Calculated properties

Task: estimate the r2SCAN result for a TbAl4(001) slab [Imma] (outermost layer a half layer of Al, subsurface TbAl).
Answer: displacement of surface aluminum atoms away from the middle of the slab -0.19 angstrom

Q: What does r2SCAN give for a Sc5O7(101) slab [C2/m] (outermost layer O, subsurface O and O)?
A: The displacement of surface oxygen atoms away from the middle of the slab is -0.23 angstrom.

Task: estimate the r2SCAN result for a Ti5Te4(110) slab [I4/m] (outermost layer Te, subsurface Ti).
Answer: displacement of surface tellurium atoms away from the middle of the slab 0.03 angstrom

Task: estimate the r2SCAN result for an YScCu(001) slab [Pnma] (outermost layer Y, subsurface Cu).
Answer: displacement of surface yttrium atoms away from the middle of the slab -0.04 angstrom